Calculated properties

formula  space group  method  remark  ΔE_mix vs. I4/mmm Ba2SnO4 and I4/mmm Sr2SnO4 [meV/atom]
Sn2Sr3BaO8  Amm2, orthorhombic  r2SCAN-L  doubtful: it includes the strain energy of another functional's geometry  8.207